Calculated properties

[HSE06@PBE] t-zirconia, -2% biaxial strain in the (001) plane: calculated smallest direct gap = 6.298 eV; vs expt.: ZrO2 (tetragonal, P42/nmc): smallest direct gap = 5.87 eV (film, nanostructure, 5 nm layers in Al2O3 nanolaminate, Al2O3 absorption subtracted, optical transmission and reflection)
[DFT-LDA] CuAu-ordered AlGaN2 in P-4m2: electron effective mass = 0.28 electron masses
[DFT (PBE)] monoclinic In2GaBN4 in Cm, at 6 GPa: lattice constant a = 11.85 Å, lattice constant b = 3.242 Å, lattice constant c = 5.500 Å, density = 6.412 g/cm³, mean distance to the nearest neighbour = 1.793 Å, shortest distance from N to its first shell of neighbours = 1.499 Å
[PET-OMat-S (machine-learned potential)] rhombohedral Ta4W3 in R-3m: elastic constant C11 = 258.9 GPa, elastic constant C12 = 197.6 GPa, elastic constant C13 = 158.4 GPa, elastic constant C33 = 332.4 GPa, elastic constant C44 = -11.26 GPa